{"compound": "Cu3AgIn4Te8", "space_group": "Cm, No. 8", "method": "SevenNet-0 (machine-learned potential)", "transverse speed of sound in a polycrystal [km/s]": 1.309, "elastic Debye temperature [K]": 138.4}
{"compound": "ZrPtSSe3", "space_group": "Pm, No. 6", "system": "2D sheet, 2 layers", "method": "HSE06+D3", "remark": "doubtful", "mean electron effective mass [m_e]": 0.46}
{"compound": "Ta7NbN4", "space_group": "P3m1, No. 156", "system": "neutral Ta self-interstitial, 48-atom cell, from the pure elements", "method": "BEEF-vdW", "remark": "doubtful: it includes the strain energy of another functional's geometry", "formation energy [eV]": 9.83}
{"compound": "MgZn2S3", "space_group": "I-4m2", "system": "(100) surface, 7.7 Å film", "method": "PBEsol", "ionization energy [eV]": 6.22}
{"compound": "Na2TiO3", "system": "(001) film, about 8 Å thick, with Li for the outermost Na", "method": "r2SCAN", "electron affinity [eV]": 2.57}
{"compound": "Y3Pt2Ni", "space_group": "P4/mmm", "system": "(101) surface, 13.0 Å film", "method": "HSE06", "density of states within about 0.2 eV of the Fermi level [states/eV per atom]": 0.514}
{"compound": "Fe4Pt3Cu2", "space_group": "C2/m, No. 12", "method": "PET-OMat-S (machine-learned potential)", "shear modulus (Hill average) [GPa]": 65.09, "Young's modulus (Hill average) [GPa]": 171.2, "highest zone-centre vibration of the computed cell [cm⁻¹]": 234.0, "Poisson's ratio (Hill average)": 0.315, "longitudinal speed of sound in a polycrystal [km/s]": 4.316, "transverse speed of sound in a polycrystal [km/s]": 2.242}
{"compound": "Mg2Ga2S5", "space_group": "P-3m1, No. 164", "method": "r²SCAN+D3(BJ)", "hole mass (harmonic mean over directions) [m_e]": 0.839}